DFT results

Q: What does r2SCAN molecular dynamics give for the recoil ejection of F from the surface of GaN(0001), with three F for every four top Ga atoms (kick along the outward normal to the F atom, which has 1 F-Ga bond to the surface and is outermost, 1.05 nm² cell at 0 K, one trajectory after a recoil of 5.735 eV)?
A: The potential energy change at 7.38 fs is 1.39 eV, the potential energy change at 16.32 fs is 2.95 eV, the potential energy change at 25.64 fs is 3.86 eV, the potential energy change at 39.69 fs is 4.51 eV and the potential energy change at 56.3 fs is 4.86 eV.

Task: estimate the PBEsol ΔSCF on r2SCAN+rVV10 geometries result for a surface Si atom (bonded to 3 Si, and to V of the adsorbate; 0.1 Å below the adsorbate-free surface's top heavy atom) beside the adsorbed product of the step Si-H* + VOCl3 → Si-VOCl2* + HCl on Si(100)-(2×1) with two H atoms per dimer, one at each end (surface coverage 0.85 nm⁻²) (remark: its lab check passed, but had no case like this; the product may have lower forms).
Answer: binding energy Eb of the silicon 2p3/2 level with respect to the vacuum level of the surface without adsorbates (calibrated to one measured line) 104.00 eV and Si 2p3/2 core-level shift with respect to the substrate line 0.01 eV

Task: estimate the r2SCAN+rVV10 result for the band of the bend of OH bonded to Si (mixed with the Si-O stretch of OH bonded to Si; motion of the slab's own bonds; the higher in wavenumber of 2 such; one mode per cell) at the reacting site before the step O-HfCl3* + glycol → O-HfCl2(OCH2CH2OH)* + HCl (earlier: HfCl4 binds at O-H and loses Cl as HCl) on α-cristobalite SiO2(101) with a single-silanol density of 4.9 nm⁻² (1.6 nm² per periodic cell) (remark: not checked against measurements).
Answer: IIR per cell (E ⊥ surface) 2.6 km/mol

Q: What does RPBE give for diffusion of the interstitial B in bulk C11b WSi2 (remark: not checked against measurements)?
A: The migration energy is 1.38 eV.

Task: estimate the r2SCAN result for one B atom captured by the Pd monovacancy in Pd2Si (space group #189) (most favorable of the nonequivalent Pd sites, B surrounded by 2 Si and 4 Pd atoms).
Answer: shortest boron-silicon distance 2.09 angstrom, shortest boron-palladium distance 2.13 angstrom, separation between B and the nearest non-vacant Pd site of the ideal lattice 1.72 angstrom and distance from B to the nearest Pd vacancy 1.9 angstrom

Task: estimate the r2SCAN result for a substitutional Ni impurity at the Al site (Ni_{Al}) in CuAu-ordered GaAlAs2 (space group #115) (ordered alloy).
Answer: closest nickel–arsenic distance, charge state 0 2.35 angstrom, distance of the Ni atom from the lattice site, charge 0 0.04 angstrom, closest nickel–arsenic distance, charge state -1 2.34 angstrom, distance of the Ni atom from the lattice site, charge -1 0.11 angstrom, closest nickel–arsenic distance, charge state -2 2.32 angstrom and distance of the Ni atom from the lattice site, charge -2 0.06 angstrom

Q: What does r2SCAN-D4/SMD//B3LYP-D4 with no outer waters give for the aqueous conversion of [Zr(C4H4O5)(H2O)5]²⁺ (distorted capped trigonal prismatic, singlet, ligand bound by 1 alcohol O and 1 carboxyl O, protonated at carboxyl O) to [Zr(C4H5O5)(OH)(H2O)4]²⁺ (pentagonal bipyramidal, singlet, ligand bound by 1 alcohol OH and 1 carboxyl O, protonated at carboxyl O and coordinated alcohol O) (balanced by liquid water; ligand, in any protonation state: L-malate) (remark: not checked against measurements)?
A: The ΔG° at 25 °C is 7.7 kJ/mol.

Task: estimate the r2SCAN+rVV10 result for a 2-atom gold nucleus on the surface of monolayer MoSe2 (unreacted with the surface) (remark: this method missed its lab check).
Answer: relative energy of the upright or heaped isomer with respect to the flat-lying isomer -0.28 eV

Task: estimate the HISS result for Si on the Hf site (Si_{Hf}) in HfSiO4 (space group #141) (M_tot = 1 μ_B at q = +1, M_tot = 0 μ_B at q = 0) (remark: the same atoms are lower as another defect).
Answer: configuration-coordinate difference ΔQ between the q = +1 and q = 0 equilibrium geometries 2.79 amu^½ Å and ΔR_max between charge states +1 and 0 0.16 angstrom

Q: What does TASK give for a N_3≡P configuration, P substituting for the dangling-bond Si, near the interface of Si3N4 on the polar Al0.25Ga0.75N faces (5.1 Å from the N-face Al0.25Ga0.75N (000-1) interface (interface 2) into the amorphous Si3N4) (remark: one site in one model; the glass itself may hold the carrier; the defect moves or rebonds away from this site; the same calculation in HSE06 missed its lab check)?
A: The Et − Ev (+2/0), Al0.25Ga0.75N is 0.99 eV.

Task: estimate the PBEsol result for Hf0.25Zr0.75O2:Mg (Pca2₁, 6.25% cation-site substitution, 3.12% of O sites vacant for charge balance) (0 GPa, Zr23Hf7Mg2O62 quasirandom supercell, single configuration).
Answer: direction-averaged clamped-strain static permittivity 25.6, εaa(0) at fixed strain, a being the long axis 21.5, constant-strain static dielectric constant, b-axis component 26.6 and static dielectric constant along the polar c axis at fixed strain 28.6

Q: What does LDA give for Ca+Si co-substituted Al0.75Sc0.25N in the zinc blende structure (cation site fractions: Ca 2.08%, Si 2.08%) (0 GPa, Al34Sc12SiCaN48 quasirandom supercell, single configuration) (remark: not checked against measurements)?
A: The a-axis lattice constant is 4.470 angstrom.

Task: estimate the PBEsol result for a (100) superlattice of anatase TiO2 and ZrO2 (3 and 1 cation planes in turn, stress-free, space group P21/m, the ideal anatase cell's axes, single domain at 0 K and fixed strain) (remark: the same calculation in r2SCAN+rVV10 missed its lab check).
Answer: out-of-plane εr between E = ±1 MV/cm 101, change in cross-plane polarization from 0 to 1 MV/cm 8.90 μC/cm2 and energy stored per unit volume at 1 MV/cm along the layer normal 4.38 J/cm³

Q: What does HSE06 ΔSCF on r2SCAN+rVV10 geometries give for a C atom (bonded to 2 H, C and Al; one of 2 alike) of intact adsorbed AlEt3 on fluorinated monoclinic HfO2(-111) surface (18.3 F/nm²) (surface coverage 0.76 nm⁻²) (remark: not checked against measurements; the surface is metastable, as it has a lower form; partly dissociated, with a bond stretched by over 18%; a bond of the surface opens)?
A: The ΔBE(C 1s) vs. C bonded to 2 H, C and Al in AlEt3(g) is 0.20 eV.

Task: estimate the r2SCAN with semicore states result for a Zn atom (bonded to 4 O at 1.93 to 2.00 Å) in amorphous indium-zinc oxide (1:3 In:Zn) (non-defective cell, melt-quench realization 7) (remark: such values missed their lab check; a learned potential made the glass).
Answer: ⁶⁷Zn C_Q 17.8 MHz

Task: estimate the ωB97M-V/SMD//B3LYP-D4 result for the aqueous oxidation of the Si-H bond of SiF3-H by H2O2 with F⁻ (3 further explicit waters, etchant at 1 mol/L, its parts already together, multistep oxidation) (remark: this method missed its lab check).
Answer: gas-phase electronic term ΔE‡_gas of the Gibbs energy of activation at 25 °C 122.3 kJ/mol, contribution of implicit solvation to the free energy of activation at 25 °C -52.0 kJ/mol, ΔZPE term of the free-energy barrier ΔG‡ at 25 °C -3.5 kJ/mol, thermal contribution to the activation enthalpy (excluding zero-point energy) at 25 °C -6.1 kJ/mol and −TΔS contribution to ΔG‡ at 25 °C 14.6 kJ/mol

Q: What does optB88-vdW//rev-vdW-DF2 give for the step in which adsorbed CH2CH(CH2)O and adsorbed O react to give adsorbed CH2CH(CH)O and adsorbed OH on Rh(100) (remark: not checked against measurements)?
A: The reaction energy for separately adsorbed reactants and products is 0.12 eV.

Q: What does harmonic transition-state theory on RPBE//rev-vdW-DF2 give for the reaction Si2Cl6* → 2 SiCl3* on Si-terminated tetragonal MoSi2(112) precovered with 4.8 Br per nm² (1.24 nm² cell) (remark: the surface itself rearranges; the layer rearranges into a higher form than its reference, and a lower one may exist; the barrier may be too low, as DFT didn't follow the whole path; DFT didn't follow the whole path; may be too fast, as any rise to the separated fragments isn't counted)?
A: The log10(reaction probability per collision from the gas) at 300 °C, site blocking by the layer ignored is -48.5.

Q: What does ωB97M-V//ωB97X-D3(BJ) give for the gas-phase dissociation SnF(hmds) → Sn(hmds) + F (hmds: bis(trimethylsilyl)amido) (remark: not checked against measurements)?
A: The bond dissociation energy D_0 is 5.28 eV.

Task: estimate the r2SCAN+rVV10 result for (In, Y)-codoped w-AlN with In on 8.33% and Y on 8.33% of cation sites (stress-free, one Al40In4Y4N48 SQS, homogeneous ferroelectric reversal along the path through the layered-hexagonal nonpolar reference).
Answer: mean anion shift relative to the cation sublattice 1.186 angstrom and effective charge of an anion over its travel -2.98 e

Task: estimate the HSE06 result for Sc on Hf's site next to interstitial H in HfZrO4 (space group Pc) (polar orthorhombic phase, Hf and Zr in alternate (001) planes, charge +1, spin 1/2, about C1 symmetry, nucleus: Hf with 7 O at 2.02 to 2.26 Å, 2.26 Å from the atom with the most spin).
Answer: spin density integrated over the atom's Voronoi cell -0.012 electrons, p-projected spin magnetization within the atom's PAW sphere -0.001 electrons and d-projected spin magnetization within the atom's PAW sphere -0.011 electrons

Q: What does HSE06 on r2SCAN geometries give for an O atom (bonded to 3 In; 3.82 Å from the defect) at interstitial H (charge -1; as H on metal; nearest metals In at 1.8 Å, In at 1.9 Å, In at 3.0 Å, In at 3.1 Å and In at 3.1 Å) in amorphous In-Ga oxide (In:Ga = 3:1) (remark: such values missed their lab check; a learned potential made the glass; usually not the lowest form at this charge)?
A: The nuclear quadrupole coupling constant C_Q of ¹⁷O is 4.57 MHz.

Q: What does ωB97X-D3(BJ) give for the reactant complex of the gas-phase reaction Ru(acac)2(CO) + cyclo[NHSiH2NHSiH2] → RuH(cyclo[NSiH2NHSiH2])(acac)2(CO) (singlet; second reactant: a molecular model of a silazane ring of two Si; surface modeled: silicon nitride; acac: acetylacetonate) (remark: a structure keeps a stray imaginary mode)?
A: The entropy minus the summed entropies of the isolated reactants, all at 1 bar and 298 K is -178.7 J/(mol K).

Task: estimate the B2GP-PLYP-D3(BJ)//ωB97X-D3(BJ) result for the gas-phase dissociative ionization e⁻ + Zn(dmp)2 → Zn(dmp) + dmp⁺ (rearranged) + 2 e⁻ (dmp: 3-dimethylaminopropyl) (remark: not checked against measurements).
Answer: thermochemical onset at 0 K 8.23 eV

Task: estimate the HSE06 on r2SCAN geometries result for an O atom (bonded to 2 Ga and 1 Zn; 3.72 Å from the defect) at an O vacancy with two H 2.2 and 4.7 Å away (charge +2; as one H on metal and a hydroxyl; the missing O was bonded to 2 In, 1 Ga and 1 Zn; the metals nearest to the vacant site are Zn at 2.0 Å, Ga at 2.1 Å, In at 2.5 Å, In at 2.9 Å and Ga at 3.2 Å) in a-InGaZnO (In:Ga:Zn = 1:2:1) (remark: such values missed their lab check; a learned potential made the glass).
Answer: nuclear quadrupole coupling constant C_Q of ¹⁷O 5.68 MHz

Q: What does HSE06+rVV10 on r2SCAN+rVV10 geometries give for one Cs atom on free-standing monolayer 1H-WS2 with a vacancy of one W and three of its S neighbours (cut from the upper face) (where it lands from above, in a periodic sheet of 77 atoms)?
A: The energy of the highest occupied state referenced to the atom-side vacuum level is -4.60 eV and the LUMO level, with the atom-side vacuum level as zero is -3.88 eV.

Task: estimate the r2SCAN on HSE06 geometries result for a vacancy–C defect pair (V_{N}–C_{N}) in cubic BN (Q = +1, S = 1/2, point group ~Cs).
Answer: total spin population on the B atoms 0.80 electrons, total spin population on the C atoms 0.03 electrons and total spin population on the N atoms 0.16 electrons

Q: What does r2SCAN give for layered hexagonal (held flat) AlN with Zn on 12.5% of the cation sites and Ge on 12.5% of the cation sites (stress-free, one quasi-random Al36Zn6Ge6N48 cell) (remark: not checked against measurements)?
A: The a-axis lattice constant is 3.305 angstrom and the c-axis lattice parameter is 4.267 angstrom.

Q: What does PW6B95-D3(BJ)//ωB97X-D3(BJ) give for the gas-phase ligand exchange W((CH3)3CN)2(N(CH3)2)2 + BH3 → WH((CH3)3CN)2(N(CH3)2) + BH2N(CH3)2 (remark: not checked against measurements)?
A: The ΔHr(T = 298 K) is -107.3 kJ/mol.

Q: What does HSE06 on r2SCAN+rVV10 geometries give for HfO2 (polar orthorhombic, No. 29) doped with Ca and Ta on 6.25% and 12.5% of the cation sites respectively (unstressed, one Hf26Ta4Ca2O64 SQS, uniform polarization inversion, SA-type oxygen displacement across the cation planes, Pbcm structure on the path)?
A: The calculated band gap Eg (at the transition state) is 4.73 eV.

Q: What does LAK ΔSCF on r2SCAN geometries give for an O atom (neighbours Zn at 1.89 Å (which has 4 O), Zn at 1.96 Å (5 O), In at 1.98 Å (5 O); 2.5 Å from the defect) at an O vacancy with one H 3.7 Å away (charge -1; as H on metal; the missing O was bonded to 4 In; the metals nearest to the vacant site are Ga at 1.7 Å, In at 1.7 Å, In at 1.8 Å, In at 3.2 Å and Zn at 3.6 Å) in amorphous In-Ga-Zn oxide (In:Ga:Zn = 4:1:1) (remark: not checked against measurements; a learned potential made the glass; it may ionize in a larger cell; metals trap two of the electrons, and in HSE06 such forms are almost never as stable as charge +1; without the cell's charged background, about 0.2 eV higher per unit of positive charge)?
A: The ΔBE(O 1s) relative to the O mean in the defect-free film is -0.75 eV.

Q: What does ωB97M-V/C-PCM//B3LYP-D4 give for the reaction in which H2F3⁻ cleaves the Si–O bond of the borosilicate glass model fragment Si(OH)3-OB(OH)2 in an aqueous medium (microsolvated by 3 extra waters, 1 mol/L etchant, associative route) (remark: this method missed its lab check)?
A: The largest free energy barrier at 25 °C measured from the reactants or any preceding minimum is 40.5 kJ/mol and the lg(k/s⁻¹) per bond from Eyring theory at 25 °C and c(etchant) = 1 mol/L is 5.7.